DFT results

r²SCAN+U predicts that Bi4MnFe3O12 [P1] has a volumetric mass density of 8.27 g/cm3 and an energy relative to competing phases of 17 meV/atom.